Simulation summary

Task: estimate the TASK result for alpha-nitrogen(IV) oxide.
Answer: calculated band gap 3.42 eV

Task: estimate the DFT-PBEsol result for rhombohedral SrSnTi2O6 (strontium tin titanium oxide) in R3.
Answer: calculated smallest direct gap 2.088 eV

Q: What does PET-OMat-S (machine-learned potential) give for monoclinic Cr3Ge5Se2Te6 in Cm?
A: The lowest optical phonon at the zone centre (negative if imaginary) is 23.28 cm⁻¹.

Task: estimate the PBEsol+SOC result for tetragonal Mn2PtPdNi2 intermetallic in P4/mmm (pressurized to 2 GPa).
Answer: density of states within about 0.2 eV of the Fermi level 1.044 states/eV per atom, largest spin moment on one atom 3.532 μB and largest orbital moment on one atom, in size 0.040 μB

Q: What does MACE-MPA-0 (machine-learned potential) give for monoclinic Li5AsO5 in C2/m?
A: The lowest optical phonon at the zone centre (negative if imaginary) is -98.63 cm⁻¹.

Task: estimate the DFT-r2SCAN result for ZnHfO3 in R3c.
Answer: hole mass (harmonic mean over directions) 2.881 m_e

Q: What does DFT-r2SCAN give for Cr2B in I4/mcm (-2% biaxial strain in the (001) plane)?
A: The strain normal to the (001) plane is 1.594 %.

Task: estimate the MACE-MPA-0 (machine-learned potential) result for Ti6MoCu in Pmmm.
Answer: formation energy -0.05 eV per atom